First-principles data

bare bixbyite-type Sc2O3(111), ligand transfer O* + Hacac → O-H* + acac*, which hands acac to a top Sc atom (originally bonded to 5 O), periodic surface cell, 1.67 nm² in area by r2SCAN+rVV10 => new oxygen–scandium bond length in the product 2.21 Å, new hydrogen–oxygen bond length in the product 0.97 Å